Computed values

When Ti4AuIn3 [P4/mmm] (on the lattice of Zr4AuIn3) is calculated with DFT-HSE06, the theoretical band gap is 0.00 eV.
We ran DFT-PBEsol on YTiAl [P4/nmm, tetragonal] (at the lattice parameters of YHfAl) and found that its resistivity times mean free path, ρλ (along c) is 19.03 10⁻¹⁶ Ω m².
When NaFeO$_3$ [R-3, rhombohedral] is calculated with LDA+U, the largest spin moment on one atom is 2.712 μB.
We ran DFT-r2SCAN on NbNiCu2 [Pmmn] and found that its theoretical band gap is 0.00 eV.
We ran DFT-HSE06 on Ga$_4$NP$_2$Bi [Pmm2, orthorhombic] and found that its density of states within about 0.2 eV of the Fermi level is 0.155 states/eV per atom.
When SrN$_3$Cl [P2$_1$/m, monoclinic] is calculated with BEEF-vdW, the volume is 18.1 Å³/atom.
We ran DFT (LDA) on CsZnAs [P-6m2, hexagonal] and found that its bulk modulus is 38 GPa.
When ZrSn$_3$SSe$_7$ [P3m1, trigonal] is calculated with rVV10, the elastic constant C33 is 35.14 GPa, the elastic constant C44 is 8.97 GPa and the Poisson's ratio (Hill average) is 0.276.
We ran DFT-HSE06 on Cd2Zn3 [P-3m1] and found that its theoretical band gap is 0.00 eV.
When CrSn$_4$ [Im-3m, cubic] is calculated with DFT (LDA) (remark: without LO-TO splitting), the highest zone-center phonon frequency is 253 cm-1.
We ran DFT-HSE06 on V3Ta2NbC6 [P4mm] and found that its density of states within about 0.4 eV of the Fermi level is 0.333 states/eV per atom.
When Ba2IrNiO6 [I4/mmm] (on the lattice of Sr2IrNiO6) is calculated with DFT-PBEsol (remark: doubtful), the net magnetic moment is 0.49 μB/atom.
When Ta$_2$CoRu$_5$ [I4/mmm, tetragonal] (at a pressure of 6 GPa) is calculated with MACE-MPA-0 (machine-learned potential) (remark: without LO-TO splitting), the highest zone-center phonon frequency is 244 cm-1.
We ran PBEsol+U on CdMgO$_2$ [P6$_3$/mmc, hexagonal] and found that its lowest optical phonon at the zone centre (negative if imaginary) is -150.5 cm⁻¹.
We ran DFT-r2SCAN on chalcopyrite CuGaSe2 [I-42d] (+1.5% biaxial strain in the (110) plane) and found that its lowest optical phonon at the zone centre (negative if imaginary) is 66.07 cm⁻¹.
We ran DFT-r2SCAN on In$_4$Si$_3$GeO$_{14}$ [P1, triclinic] (remark: doubtful: the cell isn't fully relaxed) and found that its hole mass (harmonic mean over directions) is 2.247 m_e, its highest zone-centre vibration of the computed cell is 1173 cm⁻¹ and its energy of mixing from In2Si2O7 and In2Ge2O7 in the P21/c structure is 4.118 meV/atom.
We ran DFT-PBEsol on VWB$_2$ [Amm2, orthorhombic] (at a pressure of 10 GPa) (remark: without LO-TO splitting) and found that its highest zone-center phonon frequency is 764 cm-1.
When MgCd$_2$HgTe$_4$ [Pm, monoclinic] (at a pressure of 2 GPa) is calculated with PET-OMat-S (machine-learned potential), the lowest optical phonon at the zone centre (negative if imaginary) is 13.36 cm⁻¹.
When Ni$_3$N (nickel nitride) [P-6m2, hexagonal] is calculated with RPA@PBEsol (remark: doubtful: it includes the strain energy of another functional's geometry), the formation energy is 0.30 eV/atom. As measured, Ni3N (P6322) has a formation enthalpy of 0.85 kJ/mol, or 0.0022 eV/atom (298 K).
When In3AlP3As [Amm2] is calculated with DFT-HSE06, the formation energy is -0.42 eV/atom.
When beta-NaFeO2-type magnesium silicon nitride (biaxially strained by +1.6% in the (001) plane) is calculated with PET-OMAD-S (machine-learned potential), the energy relative to the unstrained cell is 6.357 meV/atom and the mean in-plane stress, positive in tension is 5.824 GPa.
We ran DFT-r2SCAN on Cs4HgP2 [R-3m] (remark: without LO-TO splitting) and found that its highest zone-center phonon frequency is 319 cm-1.
When Ga$_3$AlN$_2$P$_2$ [Cmm2, orthorhombic] is calculated with DFT-r2SCAN, the volume is 15.3 Å³/atom.
When NbPd$_2$Zn [I4/mmm, tetragonal] is calculated with MACE-MPA-0 (machine-learned potential), the volume is 15.6 Å³/atom.
When Y$_2$S$_2$Se [Immm, orthorhombic] is calculated with TASK, the mean electron effective mass is 0.54 m_e.
When SrSn$_2$TeS$_2$ [C2, monoclinic] is calculated with SOGGA (remark: doubtful: it includes the strain energy of another functional's geometry), the energy of mixing from SrSn2Te3 and SrSn2S3 in the Immm structure is 35.46 meV/atom.
We ran DFT-r2SCAN on Ti$_4$Pt$_4$SiGe$_3$ [P-43m, cubic] and found that its transverse speed of sound in a polycrystal is 2.680 km/s and its elastic Debye temperature is 345.0 K.
We ran DFT-r2SCAN on HfNbN [Pmn2$_1$, orthorhombic] and found that its formation energy is -1.22 eV/atom.
When HfRuI2Br4 [C2/m] is calculated with PET-MAD-S 1.6+D3(BJ) (machine-learned potential), the volume is 30.8 Å³/atom.
When ZrMoIr6 [P4/mmm] is calculated with PET-MAD-S 1.6 (machine-learned potential), the shear modulus (Hill average) is 191.2 GPa, the Young's modulus (Hill average) is 459.5 GPa, the elastic constant C11 is 513.6 GPa, the elastic constant C12 is 91.13 GPa, the elastic constant C13 is 157.7 GPa and the elastic constant C33 is 468.7 GPa.
We ran MACE-MPA-0 (machine-learned potential) on Hf$_3$TaP [Pm-3m, cubic] and found that its bulk modulus is 144 GPa.
We ran DFT-PBEsol on SrSn$_2$SbAs [C2/m, monoclinic] and found that its transverse speed of sound in a polycrystal is 2.181 km/s and its elastic Debye temperature is 233.2 K.